First-principles data

supported Al_5 cluster on bare MgO(100), most favorable adsorption geometry found, cluster unreacted with the surface
functional: rev-vdW-DF2
remark: the same calculation in r2SCAN+rVV10 missed its lab check
E_b/n relative to isolated adatoms (positive = attractive): 1.09 eV
single-atom removal energy, referenced to an isolated adatom on the surface: 0.97 eV
formation energy per metal atom (reference: bulk metal): 1.01 eV
average binding energy per atom of the supported cluster, free-atom reference (positive = bound): 2.33 eV
E_3 + E_2 − E_N (adsorbed clusters, N the total number of atoms): 1.87 eV

β-Si3N4 (space group P63/m), Mg on Si's site, net spin 2 μB at charge 0 and 1 μB at charge -1
functional: r²SCAN
remark: depends on the cell's size; this method missed its lab check
(0/-) charge transition level above the VBM: 0.27 eV
(0/-) charge transition level below the CBM: 4.72 eV

gas-phase dissociation SiCpH⁻ (rearranged) → SiH⁻ + Cp
functional: ωB97M-V//ωB97X-D3(BJ)
remark: not checked against measurements
0 K dissociation energy: 2.41 eV

gallium nitride (space group F-43m, #216), intrinsic stacking fault (ISF) on (111), spacing between periodic images d = 44 Å
functional: HSE06 on r2SCAN geometries
calculated reference band gap, defect-free bulk: 3.017 eV